[r2SCAN+rVV10] wurtzite-phase Al₀.₆₇Sc₀.₃₃N(0001) layer between two aluminum (111) contacts held at the same potential, 8 cation planes thick, ordered alloy with zigzag chains of the rarer cation, fcc Al strained to fit the film, abrupt single-domain model, with 1 N removed and 1 O added for each outermost cation at its top interface, polarized away from the top interface, at the interface that the polarization points away from (remark: not checked against measurements): surface density of contacts between the film's Sc and the electrode's Al = 7.2 per nm², closest Sc(film)···Al(electrode) contact = 3.05 Å, average Sc(film)–Al(electrode) bond length = 3.17 Å